Calculated properties

(2×1)-reconstructed Si(100) carrying one Cl on every dimer atom, etch step (*Ge)(*Si)(*SiCl)SiCl + Cl(g) → (*Si)(*SiCl)SiCl2 + *Ge• (Cl• breaking the Si-Ge back bond, from the Si side; Ge in place of one of the site's Si neighbours), 1.18 nm² slab cell; HSE06-D3(BJ)//r2SCAN+rVV10 (remark: this method missed its lab check on barriers; its electronic state is in doubt; other bonds change too; semilocal DFT tends to lower or remove radicals' barriers; the etchant has already bound at the start; the path was followed in a higher electronic state; the saddle covers only part of the step; the saddle may be that of another motion); reverse activation energy: 1.37 eV
I atom transfer from adsorbed SiFI to the Si-terminated Mo5Si3(110) surface, leaving SiF*; RPBE//rev-vdW-DF2 (remark: not checked against measurements); reaction energy E_rxn, non-interacting separate adsorbates: -0.42 eV
bimolecular oxidative-addition reaction between Ir(CH2CHCH2)(CO)2(g) and SiH4(g) producing IrH(CH2CHCH2)(SiH3)(CO)2(g); ωB97M-V//ωB97X-D3(BJ) (remark: this method missed its lab check on activation energies); H(TS) − H(separated reactants) at 298 K on the singlet (S = 0) surface: -0.5 kJ mol⁻¹
non-crystalline In-Zn oxide of metal composition In:Zn = 1:2, Zn atom (neighbours O at 1.98, 2.01 and 2.13 Å; H at 1.66 Å; nearest metal In at 2.72 Å; 1.66 Å from the defect) at an O vacancy with one H 2.5 Å away (charge -1; as H on metal; the missing O was bonded to 1 In and 3 Zn; the metals nearest to the vacant site are In at 1.6 Å, Zn at 1.8 Å, Zn at 1.8 Å, Zn at 2.1 Å and In at 3.4 Å); HSE06 ΔSCF on r2SCAN geometries (remark: not checked against measurements; a learned potential made the glass; it may ionize in a larger cell; metals trap two of the electrons, and in HSE06 such forms are almost never as stable as charge +1; without the cell's charged background, about 0.2 eV higher per unit of positive charge); XPS chemical shift ΔEb of the Zn 2p level relative to its mean in the defect-free film: -0.07 eV
wurtzite aluminium nitride, H_i-O_N, spin state with total moment 1 μB for defect charge +1 and 0 μB for defect charge 0; DFT (r2SCAN) (remark: one charge is never the lowest (negative U); such values missed their lab check); E_rel (q = +1, from the q = 0 geometry): 1.05 eV; Huang–Rhys factor for lattice relaxation after the charge-state change 0 → +1, evaluated in charge state +1: 16; effective phonon energy ħΩ in charge state +1, along the +1/0 configuration coordinate: 59 meV; E_rel (q = 0, from the q = +1 geometry): 1.45 eV; Huang–Rhys factor for lattice relaxation after the charge-state change +1 → 0, evaluated in charge state 0: 19; effective phonon energy ħΩ in charge state 0, along the +1/0 configuration coordinate: 72 meV
Si on C's site near the interface of nitrided SiO2 on the polar faces of 4H-SiC, 3.1 Å into the 4H-SiC from interface 2, the C face, (000-1), of 4H-SiC against nitrided SiO2, at a site bonded to 4 Si; hybrid DFT (HSE06) (remark: one site in one model; shallow levels aren't counted; includes a wider rearrangement of the stack); lowest-formation-energy charge state with the Fermi level at the valence band edge of 4H-SiC: 4 e; lowest-formation-energy charge state at the 4H-SiC conduction band minimum: -2 e
Al2O3(0001) (α phase, clean surface), F atom (bonded to C) of intact adsorbed CH2F2, surface coverage 0.73 nm⁻²; HSE06 ΔSCF on r2SCAN+rVV10 geometries (remark: not checked against measurements); F 1s binding energy shift relative to F bonded to C in gas-phase CH2F2: 0.23 eV
dissociation of adsorbed CH3CH2I into adsorbed CH3CHI and H on I-precovered Rh(111) (5.0 I atoms per nm²), slab cell with a surface area of 1.01 nm²; rev-vdW-DF2 (remark: this method missed its lab check on clean surfaces' barriers); Ea from the adsorbed reactant: 1.01 eV; reverse reaction barrier with respect to separately adsorbed products: 0.73 eV; energy of the activated complex relative to the reactant in the gas phase: 0.45 eV
ligand-exchange pathway from HfF4 + In(CH3)3 to Hf(CH3)F3 + In(CH3)2F in the gas phase; collision-limit rate theory on ωB97M-V//ωB97X-D3(BJ) (remark: not checked against measurements; no saddle was found, and the real rate may be far lower); upper limit to log₁₀ k at 100 °C (high-pressure limit, k in cm³ molecule⁻¹ s⁻¹): -22.2; upper limit to log₁₀ k at 200 °C (high-pressure limit, k in cm³ molecule⁻¹ s⁻¹): -19.3; upper limit to log₁₀ k at 300 °C (high-pressure limit, k in cm³ molecule⁻¹ s⁻¹): -17.5; upper limit to log₁₀ k at 400 °C (high-pressure limit, k in cm³ molecule⁻¹ s⁻¹): -16.2
a-SiO2 (4.1 OH/nm²), C atom (in C2H5OSb; bonded to 3 H and C) of the adsorbed product of the step O-H* + O-Sb(OEt)2* → (O)2Sb(OEt)* + EtOH (earlier: Sb(OEt)3 binds at O-H and loses OEt as EtOH), surface coverage 0.69 nm⁻²; PBEsol ΔSCF on r2SCAN+rVV10 geometries (remark: its lab check passed, but had no case like this; one small patch, and a learned potential made the glass; the surface is metastable, as it has a lower form; the product may have lower forms; less sure, as electrons probably drifted into a level that the hole pulls down); EB(C 1s) (adsorbate-free surface E_vac = 0, calibrated to one experimental line): 290.27 eV
the reaction CH2NCH* → CH2NC* + H* on Al/Cu-terminated η2-CuAl(001) (axes b < c < a); RPBE//rev-vdW-DF2 (remark: not checked against measurements); reaction energy E_rxn, non-interacting separate adsorbates: 0.87 eV
amorphous In-Ga-Zn oxide (In:Ga:Zn = 1:4:1), O atom (bonded to 1 In, 2 Ga and 1 Zn at 1.86 to 2.31 Å), defect-free, quenched sample 4; LAK on r2SCAN geometries (remark: such values missed their lab check; a learned potential made the glass); ¹⁷O quadrupolar coupling constant C_Q: -3.30 MHz
vacancy-compensated La-doped Hf0.25Zr0.75O2 (monoclinic, P21/c) with 12.5% La on cation sites and 3.12% vacancies on O sites, stress-free, Zr21Hf7La4O62 SQS supercell, one configuration; DFT (PBEsol) (remark: not checked against measurements); mean optical dielectric constant: 5.11
antiferrodistortive strontium titanium oxide, Tc_Ti defect, charge +2, spin 1/2, about C1 symmetry, nucleus: O with 1 Tc at 1.88 Å, 1 Ti at 2.10 Å and 2 Sr at 2.75 to 2.76 Å, 1.88 Å from the atom with the most spin; hybrid DFT (HSE06) (remark: some of the distortion may be the host's own; the sign means little, as η is near 1); CQ(¹⁷O): -2.83 MHz; ηQ: 0.97
non-crystalline In-Ga oxide of metal composition In:Ga = 1:1, O atom (neighbours In at 2.15 Å (which has 5 O), In at 2.15 Å (6 O), In at 2.15 Å (5 O)), quenched structure 6, no defects; DFT (r2SCAN) (remark: not checked against measurements; a learned potential made the glass); O 1s binding energy shift in the initial-state approximation, relative to the O mean in the pristine film: -0.03 eV
ZB gallium(III) arsenide, Va_Ga-S_As, charge 0, C3v symmetry, local vibrational mode: the only one, 2-fold degenerate; DFT (r2SCAN) (remark: the ground state's spin is unsure; a nearby empty level may soften the modes too much; another spin is lower in r2SCAN; may lie within the host's longitudinal optical band); Δω_harm (³²S → ³⁴S, defect S atom): -6.5 cm-1
polar orthorhombic (Pca21) Hf0.75Zr0.25O2 with Ba on 6.25% of the cation sites and compensating vacancies on 3.12% of the O sites, stress-free, one quasi-random Hf23Zr7Ba2O62 cell, single domain, axis 1 the long one and 3 along the polarization as counted from fluorite; DFT (PBEsol) (remark: not checked against measurements); d33: -2.6 pm/V; d31: -2.1 pm/V; d32: -4.1 pm/V; d15: -4.1 pm/V; d24: 5.9 pm/V; effective thin-film piezoelectric constant d33,f, clamped in plane, along c: -4.59 pm/V
rhombohedral barium titanium oxide, Bi_Ba defect, Δμi = 0 for all elements, relative to the elemental phases; hybrid DFT (HSE06) (remark: not checked against measurements); formation energy (EF = Eg/2): 4.28 eV; thermodynamically stable charge state at EF = E_VBM + Eg/2: 1 e; E_form at the VBM (q = +1): 2.20 eV; E_form at the VBM (q = 0): 5.57 eV
beta-trisilicon tetranitride (space group P63/m, no. 176), Va_N-Ti_Si, 3-coordinate N site, mean N–Si bond length 1.73 Å, spin-only moments 0 μB (charge -1) and 1 μB (charge -2), charge -2 in a higher-lying local minimum; hybrid DFT (HSE06) (remark: such values missed their lab check); E_rel (q = -1, from the q = -2 geometry): 0.64 eV; Huang–Rhys factor for lattice relaxation after the charge-state change -2 → -1, evaluated in charge state -1: 8.7; effective phonon energy ħΩ in charge state -1, along the -1/-2 configuration coordinate: 60 meV; E_rel (q = -2, from the q = -1 geometry): 0.64 eV; Huang–Rhys factor for lattice relaxation after the charge-state change -1 → -2, evaluated in charge state -2: 8.9; effective phonon energy ħΩ in charge state -2, along the -1/-2 configuration coordinate: 60 meV
polar orthorhombic (Pca21) Hf0.75Zr0.25O2 with Ca on 6.25% of the cation sites and compensating vacancies on 3.12% of the O sites, stress-free, Hf23Zr7Ca2O62 SQS supercell, one configuration; DFT-LDA (remark: not checked against measurements); mean optical dielectric constant: 5.09
single Mo adatom on Al(111) with 0.25 ML Ag substituted into the top layer; r2SCAN+rVV10 (remark: not checked against measurements; the adatom is metastable, as it's lower once it enters or rearranges the surface; functionals disagree on its spin; the added element's arrangement is assumed); minimum activation energy for surface diffusion by hopping: 0.422 eV; adatom–surface atom exchange barrier, Eex: 0.752 eV
non-crystalline Ga-Zn oxide of metal composition Ga:Zn = 1:2, O atom (bonded to 1 Ga and 2 Zn at 1.83 to 2.00 Å), quenched structure 6, no defects; r2SCAN with semicore states (remark: such values missed their lab check; a learned potential made the glass); ¹⁷O quadrupolar coupling constant C_Q: 4.86 MHz
non-crystalline Ga-Zn oxide of metal composition Ga:Zn = 5:1, O atom (bonded to 3 Ga at 1.81 to 2.00 Å), quenched structure 8, no defects; LAK on r2SCAN geometries (remark: such values missed their lab check; a learned potential made the glass); ¹⁷O quadrupolar coupling constant C_Q: 4.67 MHz
interstitial H in amorphous In-Hf oxide (In:Hf = 5:1), Fermi level at the conduction band minimum, against ½H2; HISS (remark: a learned potential made the glass; not checked against measurements); spread (σ) between samples of the formation energy at the lowest-energy site, charge state +1: 0.17 eV; inter-sample SD of ΔEf at the energetically preferred site in the -1 charge state (only the hydride included in the -1 state): 0.16 eV